Simulation summary

compound; theory; remark; hole Schottky barrier [eV]
Ti3Rh on a-Al2O3; r²SCAN with HSE06 band edges; "a learned potential made the glass; doubtful"; 4.626
crystalline V3MoC4 on a-Al2O3, with 4.5 O/nm² at the interface; r²SCAN with HSE06 band edges; "a learned potential made the glass; doubtful"; 3.962